Within PBE, AlGa$_{5}$N$_{5}$P (space group Cm, #8) is found to have an energy of mixing from Ga5AlN6 and Ga5AlP6 in the Cm structure of 135.9 meV/atom.